First-principles data

1. orthorhombic zirconium molybdenum phosphate [Pbcn, No. 60]: r2SCAN minimum phosphorus–oxygen bond distance d_min 1.53 Å, minimum molybdenum–oxygen bond distance d_min 1.76 Å, minimum zirconium–oxygen bond distance d_min 2.03 Å
2. monoclinic Ca₂MgPtO₆ [C2/m, No. 12]: HSE06 calculated smallest valence-to-conduction band separation at the same k-point 0.56 eV
3. orthorhombic ordered W₀.₅Mo₀.₅Co₃ [Pmm2, No. 25]: r2SCAN number of electrons in occupied 5d states per W atom 5.1, band center ε_5d − E_F of occupied W states -3.29 eV, number of electrons in occupied 4d states per Mo atom 5.4, band center ε_4d − E_F of occupied Mo states -3.15 eV, number of electrons in occupied 3d states per Co atom 7.8, band center ε_3d − E_F of occupied Co states -2.35 eV
4. rhombohedral Mg₄Pd₅Sn₄ [R3m, No. 160]: r2SCAN enthalpy of formation -0.6 eV per atom
5. orthorhombic ZrZnGe [Pnma, No. 62]: r2SCAN enthalpy of formation -0.6 eV per atom
6. K2CeMgTe4 [P2/m]: r²SCAN + SOC spin splitting of the valence band 0.00 meV, linear-in-k valence-band spin-splitting parameter 0.00 eV Å, energy separation of the spin-split conduction bands 0.00 meV, SOC-induced spin-splitting parameter α (conduction band) 0.00 eV Å
7. orthorhombic ThRu₂B₂ [Fddd, No. 70]: r2SCAN enthalpy of formation -0.6 eV per atom
8. Fe2CoIr9 [P4/mmm]: r2SCAN DOS at E_F with SOC 0.85 per eV per atom, cohesive energy per atom with spin-orbit coupling (SOC) 5.99 eV per atom